Calculated properties

Q: What does PBEsol on r²SCAN geometries give for a substitutional Mo impurity (Mo$_{\mathrm{Ru}}$) in Ru [#194] (remark: not checked against measurements)?
A: The solution energy (against bulk Mo) is -0.26 eV.

Task: estimate the DD-r²SCAN result for the Zn-Li pair (Zn$_{\mathrm{Si}}$–Li$_{\mathrm{i}}$) in Si (in its lowest form at each charge).
Answer: relaxation volume (charge 0) 7.5 Å³, slope of the formation energy with tensile biaxial strain in the (001) plane (charge 0, minimum over orientations) -67 meV/%, slope of the formation energy with tensile biaxial strain in the (001) plane (charge 0, maximum over orientations) -54 meV/%, slope of the formation energy with tensile strain under uniaxial stress along [110] (charge 0, minimum over orientations) -56 meV/% and slope of the formation energy with tensile strain under uniaxial stress along [110] (charge 0, maximum over orientations) 5 meV/%

Task: estimate the DLPNO-CCSD(T)/CBS//B3LYP-D4 plus ωB97M-V/SMD solvation result for the solution-phase reaction H$_2$O + SiF(OH)(OSiH$_3$)$_2$ → SiH$_3$(OH) + SiF(OH)$_2$(OSiH$_3$) (solvent: water) (undissociated molecules at 1 mol/L in pure water, no explicit solvent) (remark: checked against only a few measurements).
Answer: Gibbs energy of reaction at 25 °C 6.6 kJ/mol

Task: estimate the HSE06-D3(BJ)//r²SCAN+rVV10 result for the reaction HfH* + Cl* + H2(g) → HfH2* + HCl(g) at a top Hf atom (originally bonded to 4 O and 3 Cl) on Cl-terminated m-HfO$_2$(-111) (9.2 Cl nm⁻²) (1.31 nm² cell) (remark: not checked against measurements; includes the strain of a crowded layer; may include a rearrangement of the surface).
Answer: reaction energy of the ligand's uptake 1.27 eV

Task: estimate the r²SCAN+rVV10 result for W substituting for Ti at the 180° domain wall on (100) in tetragonal BaTiO$_3$ (with a and b clamped to SrTiO3, charge +2, defect at (0.5, 0.5, 0.5) of the non-polar parent's cell, one defect per 65 Å² of wall) (remark: not checked against measurements; uncorrected for its images' field, which can attract the wall).
Answer: binding energy to the wall (positive if they attract) 0.002 eV and size of its energy difference between the two domains 0.000 eV

Q: What does rev-vdW-DF2 give for Si$_2$Cl$_6$ on Si-terminated NiSi$_2$(111)?
A: The Cl-Si bond length within the adsorbate is 2.05 Å and the Si-Si bond length within the adsorbate is 2.36 Å.

Task: estimate the ωB97M-V//PBE0-D3(BJ) result for the gas-phase reaction MoCl(OiPr)4 → MoCl(OiPr)3 + OiPr (remark: not checked against measurements).
Answer: bond dissociation enthalpy at 298 K 270.1 kJ/mol, Gibbs energy of reaction at 298 K and 1 bar 211 kJ/mol, Gibbs energy of reaction at 500 K and 1 bar 169 kJ/mol and Gibbs energy of reaction at 700 K and 1 bar 128 kJ/mol

Q: What does rev-vdW-DF2 give for Al(CH3)3 adsorbed on Al-terminated θ-CuAl2(001) precovered with 1.6 hfac per nm² (1.83 nm² cell, hfac: hexafluoroacetylacetonate) (remark: the surface itself rearranges)?
A: The net Bader charge on the adsorbate is -0.17 e, the work function change on adsorption is -0.57 eV and the highest harmonic wavenumber of the adsorbate is 3021 cm-1.

Task: estimate the detailed balance with unit sticking on r²SCAN+rVV10//rev-vdW-DF2 result for ZrI3 adsorbed on Si-terminated ZrSi2(021) (axes c < a < b) (remark: the same calculation in rev-vdW-DF2 missed its lab check on binding energies).
Answer: log10 of the desorption rate constant in s⁻¹ (200 °C) -23.0, log10 of the desorption rate constant in s⁻¹ (300 °C) -15.9 and log10 of the desorption rate constant in s⁻¹ (400 °C) -10.9

Task: estimate the DFT-PBEsol result for Al$_3$Ir [#194] (remark: not checked against measurements; the lattice has imaginary phonons at 295 K in one or more functionals).
Answer: product ρλ of resistivity and mean free path (constant mean free path, along a) 30.2 ×10⁻¹⁶ Ω m², product ρλ of resistivity and mean free path (constant mean free path, along c) 16.5 ×10⁻¹⁶ Ω m² and product ρλ of resistivity and mean free path (constant mean free path, averaged over directions) 23.7 ×10⁻¹⁶ Ω m²

Q: What does DFT (r2SCAN) give for a Ga atom (bonded to 5 O; to 6 O without the defect; 2.06 Å from the defect) at an O vacancy (charge 0; the missing O was bonded to 2 In, 1 Ga and 1 Zn; nearest metals Zn at 1.5 Å, In at 1.9 Å, Ga at 2.1 Å, In at 3.0 Å and Ga at 3.6 Å) in amorphous phase of InGaZnO$_4$ (3 K/ps quench) (remark: not checked against measurements; a learned potential made the glass; includes a lasting rearrangement of the glass; with the core hole its sign may differ)?
A: The initial-state Ga 1s binding-energy shift (relative to its element's mean in the defect-free film) is 0.39 eV and the initial-state Ga 1s binding-energy shift (relative to the same atom without the defect) is 0.29 eV.

Task: estimate the DFT (r2SCAN) result for a recoiling C atom in C [#227] (bonded to 4 C, 184-atom cell at 0 K, kicked along [-0.04 -0.73 1], 35° from pointing at a bonded neighbour, on a line that passes 0.4 Å from the C atom 2.5 Å ahead, one trajectory after a recoil of 27.1 eV) (remark: not checked against measurements).
Answer: potential energy over the perfect crystal's (at the trajectory's highest frame) 23.46 eV

Task: estimate the LC-ωPBE-D3(BJ)/SMD//B3LYP-D4 result for the aqueous oxidation of the Si-Si bond of SiH2(SiH3)-SiH3 (a cluster model of silicon) by H2O2 with H3O⁺ (3 further explicit waters, etchant at 1 mol/L, its parts already together, one-step oxidation) (remark: this method missed its lab check).
Answer: Gibbs energy barrier at 25 °C (largest rise from the reactants or any minimum reached first) 161.9 kJ/mol and log10 of the Eyring rate per bond in s⁻¹ (25 °C, 1 mol/L of preassociated etchant) -15.6

Task: estimate the CCSD(T)//ωB97X-D3(BJ) result for gaseous ZnI2 (name: zinc diiodide) (remark: not checked against measurements).
Answer: adiabatic ionization energy 9.65 eV and adiabatic electron affinity 1.27 eV

Q: What does harmonic transition-state theory on optB88-vdW//rev-vdW-DF2 give for the reaction Mo(EtCp)* → Mo* + (EtCp)* on Mo(110) (remark: the same calculation in rev-vdW-DF2 missed its lab check on barriers)?
A: The log10 of the forward rate constant in s⁻¹ (200 °C) is 10.6, the log10 of the forward rate constant in s⁻¹ (300 °C) is 11.0, the log10 of the forward rate constant in s⁻¹ (400 °C) is 11.3 and the log10 of the backward rate constant in s⁻¹ (300 °C, per site at unit coverages) is 10.2.

Q: What does harmonic transition-state theory on RPBE//rev-vdW-DF2 give for the formation of surface-bound CHCHCHCHC from adsorbed cyclo[CCHCHCHCH] on the Si termination of PtSi(011) (lattice constants b < a < c)?
A: The log10 of the forward rate constant in s⁻¹ (200 °C) is -8.5, the log10 of the forward rate constant in s⁻¹ (300 °C) is -4.6 and the log10 of the forward rate constant in s⁻¹ (400 °C) is -1.9.

Task: estimate the transition-state theory with Eckart tunneling on ωB97M-V//ωB97X-D3(BJ) result for the gas-phase ligand-exchange reaction ReF$_6$ + Al(CH$_3$)$_3$ → Re(CH$_3$)F$_5$ + Al(CH$_3$)$_2$F (remark: not checked against measurements; strong spin-orbit coupling is left out).
Answer: log10 of the rate constant in cm³ molecule⁻¹ s⁻¹ (100 °C, high-pressure limit) -18.5, log10 of the rate constant in cm³ molecule⁻¹ s⁻¹ (200 °C, high-pressure limit) -17.7, log10 of the rate constant in cm³ molecule⁻¹ s⁻¹ (300 °C, high-pressure limit) -17.2 and log10 of the rate constant in cm³ molecule⁻¹ s⁻¹ (400 °C, high-pressure limit) -16.8

Task: estimate the r²SCAN+rVV10 result for a substrate-free alpha-Al$_2$O$_3$ film (R-3c corundum) with (11-20) orientation and 6 layers of cations (indexed on a 4.8 × 4.8 × 13.0 Å cell, with 1 × (O replaced by 2 F) on each face per 36 Å² cell) (remark: not checked against measurements).
Answer: change from the bulk in the spacing between cation layers 1 and 2 (counted from the surface, mean of both faces) -0.4 %, change from the bulk in the spacing between cation layers 2 and 3 (counted from the surface, mean of both faces) 0.0 % and change from the bulk in the spacing between cation layers 3 and 4 (counted from the surface, mean of both faces) 0.0 %

Task: estimate the r²SCAN (VASP) result for Si on Ge's site at the intrinsic stacking fault on (111) in Ge [#227] (charge 0, relative to its site in the bulk) (remark: not checked against measurements).
Answer: site energy (0.4 Å from the fault's middle, in hexagonal stacking) 0.004 eV, site energy (2.9 Å from the fault's middle, in hexagonal stacking) 0.008 eV, site energy (3.7 Å from the fault's middle, in cubic stacking) -0.004 eV and site energy (10.3 Å from the fault's middle, in cubic stacking) 0.000 eV

Task: estimate the r²SCAN + defect scattering theory result for interstitial Si (Si$_{\mathrm{i}}$) in CoSi [#198] (having pushed one Co off its site) (remark: not checked against measurements; only the initial slope, as a whole at.% may add far less; may not be converged with the cell's size; less reliable, as a host atom has left its site).
Answer: residual resistivity in the dilute limit 1850 μΩ cm per at.%

Q: What does r²SCAN + T-matrix and Boltzmann transport give for a Fe dopant on a Si site (Fe$_{\mathrm{Si}}$) in 4H-SiC (4H polytype, hexagonal (h) Si site, neutral, 1e20 defects/cm³) (remark: this method missed its lab check)?
A: The mean phonon-defect scattering rate (2 THz) is 0.12 ns⁻¹, the mean phonon-defect scattering rate (3 THz) is 0.72 ns⁻¹, the mean phonon-defect scattering rate (4 THz) is 3.0 ns⁻¹, the mean phonon-defect scattering rate (6 THz) is 63 ns⁻¹, the mean phonon-defect scattering rate (8 THz) is 130 ns⁻¹ and the mean phonon-defect scattering rate (12 THz) is 68 ns⁻¹.

Task: estimate the r²SCAN-D4//ωB97X-D3(BJ) result for cleavage of the InFCl–F bond in gas-phase InF$_2$Cl (remark: not checked against measurements).
Answer: bond dissociation energy at 0 K 4.35 eV

Q: What does LAK on r²SCAN geometries give for a Ga atom (neighbours O at 1.83, 1.84 and 1.89 Å; nearest metal Ga at 2.92 Å; 1.68 Å from the defect) with the most spin in its sphere at an O vacancy (charge +1; the missing O was bonded to 2 Ga and 1 Zn; nearest metals Ga at 1.7 Å, Ga at 1.7 Å, Zn at 2.6 Å, Ga at 3.3 Å and Zn at 3.5 Å) in In-Ga-Zn oxide (amorphous, 1:3:2 metal atomic ratio) (remark: not checked against measurements; a learned potential made the glass; the isotropic part lacks core polarization; this form is never the stable one in HSE06)?
A: The isotropic ⁶⁹Ga hyperfine coupling is 2084 MHz, the principal ⁶⁹Ga hyperfine value (smallest in size) is 2005 MHz, the principal ⁶⁹Ga hyperfine value (middle in size) is 2007 MHz and the principal ⁶⁹Ga hyperfine value (largest in size) is 2241 MHz.

Task: estimate the r²SCAN + SOC + Boltzmann transport with a constant mean free path result for monoclinic NbTe$_2$ (r2SCAN structure, axes b < c < a) (remark: not checked against measurements; without dispersion, so weakly bound layers or chains may lie too far apart).
Answer: transverse orbital magnetoresistance Δρ/ρ (averaged over three axes, with field times mean free path at 100 T nm) 2.8 %, transverse orbital magnetoresistance Δρ/ρ (averaged over three axes, with field times mean free path at 1000 T nm) 60 %, longitudinal orbital magnetoresistance Δρ/ρ (averaged over three axes, with field times mean free path at 100 T nm) 1.8 % and longitudinal orbital magnetoresistance Δρ/ρ (averaged over three axes, with field times mean free path at 1000 T nm) 30 %

Task: estimate the ωB97X-D3(BJ) result for the gas-phase ligand exchange BBr3 + SiH3N(CH3)2 → BBr2N(CH3)2 + SiH3Br.
Answer: reaction entropy at 298 K and 1 bar -11.9 J/(mol K) and zero-point contribution to the reaction enthalpy 4.7 kJ/mol

Q: What does r²SCAN+rVV10 give for In-doped polar orthorhombic ZrO$_2$ (Pca2₁) with In on 6.25% of cation sites and charge-compensating vacancies on 1.56% of O sites ((111) film at -2% biaxial strain, one quasi-random Zr30In2O63 cell, single domain, axis 1 the long one and 3 along the polarization as counted from fluorite) (remark: not checked against measurements)?
A: The elastic constant C44 is 83 GPa, the elastic constant C55 is 86 GPa and the elastic constant C66 is 117 GPa.

Q: What does PBEsol ΔSCF on r²SCAN+rVV10 geometries give for a C atom (bonded to 3 H and N; one of 6 alike) of intact adsorbed HfCp(NMe2)3 on bare CoSi2(111), ending in a Si-Co-Si trilayer (coverage 0.91 per nm²) (remark: not checked against measurements)?
A: The core-level C 1s binding-energy shift (relative to C bonded to 3 H and N in gaseous HfCp(NMe2)3, after adding the adsorbate-free surface's work function) is 0.06 eV.

Q: What does DFT-PBEsol give for zinc blende GaN with Mg on 8.33% of the cation sites and Nb on 4.17% of the cation sites (stress-free, one quasi-random Ga42Mg4Nb2N48 cell) (remark: not checked against measurements)?
A: The energy relative to the wurtzite phase is 50.5 meV per formula unit.

Q: What does B2GP-PLYP-D3(BJ)//ωB97X-D3(BJ) give for the gas-phase dissociative ionization e⁻ + BrF3 → BrF2 + F⁺ + 2 e⁻ (remark: not checked against measurements)?
A: The thermochemical threshold energy at 0 K is 19.61 eV.

Q: What does HSE06+rVV10 on r²SCAN+rVV10 geometries give for one Fe atom on a substrate-free 1H-WS$_2$ single layer with an isolated S vacancy in the upper atomic plane of S (remark: the same calculation in r2SCAN+rVV10 missed its lab check)?
A: The binding energy (at its deepest site, against the free atom, positive if bound) is 3.09 eV, the energy relative to the free atom (at the transition state for passing through) is 1.77 eV, the energy relative to an adatom on the pristine sheet (at its deepest site) is -2.47 eV and the energy relative to an adatom on the pristine sheet (at the transition state for passing through) is 2.40 eV.

Task: estimate the LDA on PBEsol geometries result for randomly placed interstitial C atoms in TiSi$_2$ [#70] (11.9 per 100 lattice sites) (remark: a cell changed shape, which a film might not allow).
Answer: density of states at the Fermi level 0.34 states/(eV atom)

Q: What does DFT-PBEsol give for randomly placed Ta vacancies in TaSi$_2$ [#180] (12.2 per 100 lattice sites, or 37% of the Ta sites)?
A: The density is 6.91 g/cm³ and the volume change from the perfect crystal with as many sites (uncertain by 0.5 points or more) is -4.4 %.